Simulation summary

compound; case; theory; remark; result
one carbon atom introduced into the amorphous Ru72B28 structure; single cell, most stable site, neighbours Ru 1.97, 2.00, 2.03, 2.03, 2.11 Å, no ZPE; DFT (r2SCAN); "not checked against measurements; a most stable site has a host atom moved to another place, and a lower one may have been missed; a learned potential made the glass"; solution energy at the most stable site (per atom, from diamond) 0.47 eV
one nitrogen atom introduced into the amorphous W2C structure; single cell, most stable site, neighbours W 1.99, 2.00, 2.01, 2.15, 2.22 Å, no ZPE; RPBE on rescaled r2SCAN geometries; "not checked against measurements; a most stable site has a host atom moved to another place, and a lower one may have been missed; a learned potential made the glass"; solution energy at the most stable site (per atom, from N2 gas) -0.35 eV
an extra N atom in amorphous Mo2C; in one cell, at the most stable site, with nearby atoms Mo 2.11, Mo 2.12, Mo 2.16, Mo 2.20, Mo 2.26, Mo 2.35 Å away, without zero-point energy; RPBE on rescaled r2SCAN geometries; "not checked against measurements; a most stable site has a host atom moved to another place, and a lower one may have been missed; a learned potential made the glass"; solution energy at the most stable site (per atom, from N2 gas) -0.51 eV
one fluorine atom introduced into the amorphous Ir45Ta55 structure; energetically most favourable site in one cell, with tantalum neighbours 2.08, 2.13 and 2.17 Å away, ZPVE omitted; DFT (r2SCAN); "not checked against measurements; a site's energy may be too low, if the glass itself settled; a most stable site has a host atom moved to another place, and a lower one may have been missed; the search's rougher settings may have chosen the wrong site or path; a learned potential made the glass"; solution energy at the most stable site (per atom, from F2 gas) -2.80 eV
one carbon atom introduced into the amorphous Ti42C17N41 structure; in one cell, at the most stable site, with nearby atoms C 1.41, C 1.45, Ti 2.05, Ti 2.57 Å away, without zero-point energy; PBEsol on rescaled r2SCAN geometries; "not checked against measurements; the glass itself settled at a site, which makes this unsure; a most stable site has a host atom moved to another place, and a lower one may have been missed; a learned potential made the glass"; solution energy at the most stable site (per atom, from diamond) -0.06 eV
one helium atom introduced into the amorphous Ti42Si8N50 structure; in one cell, at the most stable site, with nearby atoms N 2.40, N 2.48, N 2.53, N 2.60, N 2.65, Ti 2.66, Ti 2.89, Ti 3.03, Ti 3.18, Ti 3.19, Ti 3.20, Ti 3.26 Å away, without zero-point energy; RPBE on rescaled r2SCAN geometries; "not checked against measurements; a cell of the glass isn't fully settled; a learned potential made the glass"; solution energy at the most stable site (per atom, from He gas) 0.63 eV
one sulfur atom introduced into the amorphous MoN structure; most favorable site in a single supercell, 2.32, 2.48, 2.71 and 2.82 Å from nearby Mo atoms, zero-point energy not included; DFT (r2SCAN); "not checked against measurements; a most stable site has a host atom moved to another place, and a lower one may have been missed; a learned potential made the glass"; solution energy at the most stable site (per atom, from triplet S2 gas) -1.44 eV
one boron atom introduced into the amorphous Ti37Al27C36 structure; in one cell, at the most stable site, with nearby atoms C 1.55, C 1.63, Ti 2.19, Al 2.32, Al 2.33, Ti 2.33, Ti 2.48 Å away, without zero-point energy; DFT (r2SCAN); "not checked against measurements; a learned potential made the glass"; solution energy at the most stable site (per atom, from α-rhombohedral B) -1.02 eV
an extra Cl atom in amorphous W64B20N16; in one cell, at the most stable site, with nearby atoms W 2.40, W 2.47, W 2.48, N 2.72, W 2.77 Å away, without zero-point energy; PBEsol on rescaled r2SCAN geometries; "not checked against measurements; a most stable site has a host atom moved to another place, and a lower one may have been missed; a learned potential made the glass"; solution energy at the most stable site (per atom, from Cl2 gas) 0.40 eV
one oxygen atom introduced into the amorphous W50Si20N30 structure; averaged over supercells, no ZPE correction; PBEsol on rescaled r2SCAN geometries; "not checked against measurements; a learned potential made the glass"; solution energy at the most stable site (per atom, from triplet O2 gas) -3.20 eV
one carbon atom introduced into the amorphous Ir45Ta55 structure; averaged over supercells, no ZPE correction; DFT (r2SCAN); "not checked against measurements; a learned potential made the glass"; solution energy at the most stable site (per atom, from diamond) -1.44 eV